First-principles data

Compound & Case & Functional & Remark & Lower limit of log10 of the uptake rate on Ru(0001) over that on SiOCH (250 °C) & Lower limit of log10 of the uptake rate on Ru(0001) over that on SiOCH (350 °C) & Upper limit of log10 of the uptake rate on Ru(0001) over that on SiOCH (250 °C) & Upper limit of log10 of the uptake rate on Ru(0001) over that on SiOCH (350 °C) \\
\hline
uncovered Ru(0001) compared with a SiOCH surrogate, methylated amorphous SiO$_2$ carrying 2.8 Si-bound CH$_3$ and 1.4 OH per nm² & initial uptake of tricarbonyl(trimethylenemethane)ruthenium after the inhibitor benzaldehyde (100 Pa; a layer with a one-molecule gap in each cell wherever it stays), gas-phase precursor at a pressure of 10 Pa & transition-state theory on r²SCAN+rVV10 (no better than guessing on published processes) & this method missed its lab check on sticking probabilities; first steps on ideal surfaces, not a film's selectivity; one patch of a glass that a learned potential made; the limits are for a further step that takes 1 s or no time; the slab may have a lower form; this approach missed its lab check on selectivity; uptake on Ru(0001) may be too high; uptake on SiOCH is rough & 8.1 & 6.7 & 9.5 & 10.0 \\